Q: What does ωB97X-D3(BJ) give for the gas-phase ligand exchange Ti(N(CH3)2)2Cl2 + Al(CH3)3 → Ti(N(CH3)2)2(CH3)Cl + Al(CH3)2Cl?
A: The singlet TS entropy with respect to the isolated reactants (step 1 of 2, 298 K, 1 bar) is -208.4 J/(mol K) and the change in zero-point energy from the free reactants to the transition state of step 1 of 2 on the singlet surface is 7.4 kJ mol⁻¹.

Task: estimate the ωB97X-D3(BJ) result for the gas-phase reaction between CrO2Cl2 and NH3 yielding the addition product Cr(NH2O)(OH)Cl2 (remark: spin-contaminated).
Answer: singlet TS entropy with respect to the isolated reactants (step 1 of 2, 298 K, 1 bar) -131.6 J/(mol K) and change in zero-point energy from the free reactants to the transition state of step 1 of 2 on the singlet surface 5.5 kJ mol⁻¹

Q: What does ωB97X-D3(BJ) give for InCl3 + SiF4 → InCl2F + SiClF3 (gas-phase ligand exchange)?
A: The singlet-path TS entropy at 298 K and 1 bar with respect to infinitely separated reactants is -156.8 J/(mol K) and the zero-point energy correction to the transition-state enthalpy relative to separated reactants, singlet pathway is 1.9 kJ mol⁻¹.

Q: What does ωB97X-D3(BJ) give for the gas-phase ligand exchange MoCp2Cl2 + AlH3 → MoHCpCl2 + AlH2Cp?
A: The singlet TS entropy with respect to the isolated reactants (step 1 of 2, 298 K, 1 bar) is -165.2 J/(mol K) and the change in zero-point energy from the free reactants to the transition state of step 1 of 2 on the singlet surface is 5.2 kJ mol⁻¹.

Task: estimate the ωB97X-D3(BJ) result for the gas-phase ligand exchange Ir(EtCp)(cod) + AlH3 → IrH(cod) + AlH2(EtCp) (cod: 1,5-cyclooctadiene).
Answer: singlet TS entropy with respect to the isolated reactants (step 1 of 2, 298 K, 1 bar) -164.5 J/(mol K) and change in zero-point energy from the free reactants to the transition state of step 1 of 2 on the singlet surface 6.6 kJ mol⁻¹